First-principles data

Calculations on S_O-S_O in baddeleyite-type HfO2 (charge +1, spin 1/2, on the O site with 3 Hf at a mean 2.08 Å and the O site with 3 Hf at a mean 2.08 Å, about C1 symmetry, nucleus: Hf with 6 O at 2.04 to 2.25 Å and 1 S at 2.55 Å, 5.09 Å from the atom with the most spin) with PBEsol on HSE06 geometries (remark: this charge is never the stable one) yield a local spin population from Voronoi analysis of 0.068 electrons.
Calculations on a complex of a magnesium dopant on a silicon site and a vanadium dopant on a silicon site in 4H-SiC (4H polytype, charge -2, spin 1/2, on the quasi-cubic site of Si and the quasi-cubic site of Si, about C1 symmetry, nucleus: V with 4 C at 1.85 to 2.01 Å, part of the defect and with the most spin) with HSE yield a local spin population from Voronoi analysis of 1.037 electrons, an integrated s spin density inside the atomic PAW sphere of 0.009 electrons, a p-projected spin magnetization within the atom's PAW sphere of 0.002 electrons and a d-orbital spin population in the atom's PAW sphere of 1.008 electrons.